Within RPBE, Ag substituting for Ni at the Σ3 (112)[1-10] symmetric tilt grain boundary in CsCl-type NiAl (solute coverage 1.24 atoms/nm²) (remark: not checked against measurements) is found to have a minimum E_seg with respect to an equivalent bulk NiAl site (negative if bound) of -0.30 eV.